DFT results

We ran PBE on the (11-20) surface of Ta2CSe (P-6m2) (6.4 Å film) and found that its vacuum work function is 3.98 eV.
When rutile IrO2 (100) (d_slab = 9.1 Å) is calculated with PBE, the vacuum work function is 6.27 eV.
We ran PBE on δ′-Ti2N (001) (d_slab = 11.1 Å) and found that its vacuum work function is 3.53 eV.
When RuGe (110) (Pm-3m, no. 221) (d_slab = 8.5 Å) is calculated with r2SCAN, the vacuum work function is 4.74 eV.
We ran r2SCAN on Au (001) (Fm-3m, no. 225) (d_slab = 22.4 Å) and found that its vacuum work function is 5.09 eV. In experiments on the (001) surface of Au (Fm-3m), the work function is 5.47 eV (fcc, single crystal, (001) face).
When the Bi_S defect (next to 3 Rh) in a sheet of SbRhS4 (Bi doping level: 6.25%) is calculated with PBE (remark: doubtful), the vacuum work function is 5.46 eV.
We ran PBE on the (010) surface of ZrTa (Cmmm) (9.5 Å film) and found that its vacuum work function is 4.08 eV.
We ran PBE on InSn (110) (P4/mmm, no. 123) (d_slab = 4.7 Å) and found that its vacuum work function is 4.27 eV.